Computed values

* chromium substituting for tungsten next to one hydrogen adatom in free-standing monolayer 2H-WSe2: HSE (remark: the same atoms are lower as another defect; a hybrid suits the metal reservoir poorly; a lower bound, as the guest's own compounds aren't counted; not checked against measurements) neutral defect formation energy under W-rich conditions (Cr referenced to bcc Cr, H to H2 gas) 1.96 eV, neutral defect formation energy under Se-rich conditions (Cr referenced to bcc Cr, H to H2 gas) 0.01 eV
* nitrogen adatom on a free-standing trigonal-prismatic (2H) WS2 monolayer: r2SCAN+rVV10 (remark: the same atoms are lower as another defect; not checked against measurements) E^f[D^0] with N2(g) as the reservoir 3.87 eV
* vacancy of Se beside a vacancy of Se in free-standing monolayer PdSe2 (pentagonal): r2SCAN+rVV10 (remark: not checked against measurements) uncharged defect formation energy with solid selenium as the reservoir 4.64 eV, neutral defect formation energy (Se-rich) 4.64 eV, neutral defect formation energy (Pd-rich) 4.13 eV
* F_S point defect in suspended monolayer 1T-SnS2: r2SCAN+rVV10 (remark: depends on the cell's size; a carrier spreads over the cell; a lower bound, as the guest's own compounds aren't counted; not checked against measurements) neutral-state formation energy, Sn-rich, relative to F2 gas for F -2.71 eV, neutral-state formation energy, S-rich, relative to F2 gas for F -2.02 eV
* palladium adatom on a free-standing trigonal-prismatic (2H) MoSe2 monolayer: r2SCAN+rVV10 (remark: not checked against measurements) formation energy for charge state q = 0, with μ_Pd from face-centered cubic Pd 1.94 eV
* nickel adatom on a free-standing trigonal-prismatic (2H) MoTe2 monolayer: r2SCAN+rVV10 (remark: the same atoms are lower as another defect; not checked against measurements) formation energy for charge state q = 0, with μ_Ni from face-centered cubic Ni 1.90 eV
* single S vacancy in a freestanding 1T-HfS2 monolayer: r2SCAN+rVV10 (remark: depends on the cell's size; not checked against measurements) E_form of the neutral defect relative to bulk α-S 3.91 eV, neutral defect formation energy (Hf-rich) 1.30 eV, neutral defect formation energy (S-rich) 3.91 eV
* 2V_Se (adjacent, same sublayer) in free-standing monolayer 1T-PtSe2: r2SCAN+rVV10 (remark: depends on the cell's size; not checked against measurements) uncharged defect formation energy with solid selenium as the reservoir 4.21 eV, neutral defect formation energy (Pt-rich) 3.15 eV, neutral defect formation energy (Se-rich) 4.21 eV